Calculated properties

Task: estimate the B3LYP-D4/C-PCM with 12 explicit outer waters result for aqueous [Mn(C2H7NO)(OH)(H2O)3]⁺ (octahedral, sextet, ligand bound by 1 alcohol OH and 1 amine N, protonated at coordinated alcohol O; ligand, in any protonation state: ethanolamine).
Answer: mean bond length from Mn to the ligand's amine N 2.270 Å, mean bond length from Mn to the ligand's alcohol OH 2.293 Å, mean bond length from Mn to hydroxide 2.097 Å, mean bond length from Mn to water 2.270 Å, number of hydrogen bonds donated to the outer waters 8 and number of hydrogen bonds accepted from the outer waters 5